DFT results

DFT (r2SCAN) gives Hf3Ge2P (Immm) a mean interband ε2 from 800 to 2500 nm of 16.
r2SCAN+rVV10 predicts that La6IrPt2Br3 (C2/m) has a mean interband ε2 from 800 to 2500 nm of 17.
DFT (r2SCAN) gives Ru5GaGe4 (P4/mmm) a mean interband ε2 from 800 to 2500 nm of 16.
DFT (r2SCAN) predicts that RhPt3Al (Cmcm) has a mean interband ε2 from 800 to 2500 nm of 59.
DFT (r2SCAN) gives Zr6AgZn5 (Immm) a mean interband ε2 from 800 to 2500 nm of 32.
DFT (r2SCAN) predicts that BaRuGe2 (P21/m) has a mean interband ε2 from 800 to 2500 nm of 31.
DFT (r2SCAN) predicts that Zr5GeBi2 (Pbam) has a mean interband ε2 from 800 to 2500 nm of 34.
DFT (r2SCAN) gives VRu2Ir (P1) a mean interband ε2 from 800 to 2500 nm of 71.